Computed values

near-interface O vacancy in Al2O3/Al0.25Ga0.75N(0001), Al0.25Ga0.75N(0001)/a-Al2O3, Ga face, interface 1, 2.7 Å into a-Al2O3, site coordinated by 4 Al | TASK (remark: one site in one model; one charge is only metastable; not converged with the cell's size; a lower structure may be missing; the same calculation in HSE06 missed its lab check) | ε(+2/+1) − E_VBM, Al0.25Ga0.75N: 3.97 eV
vacant N site near the interface of Si3N4 on both polar faces of Al0.25Ga0.75N, Al0.25Ga0.75N(000-1)/a-Si3N4, N face, interface 2, 4.0 Å into a-Si3N4, site coordinated by 3 Si | HSE06 (remark: one site in one model; not converged with the cell's size; this method missed its lab check) | ε(+3/+1) − E_VBM, Al0.25Ga0.75N: 2.00 eV | (+3/+1) charge transition level below the CBM of Al0.25Ga0.75N: 1.72 eV | ε(+3/+1) − E_VBM, a-Si3N4: 1.35 eV | E_c − E(+3/+1), amorphous Si3N4: 3.09 eV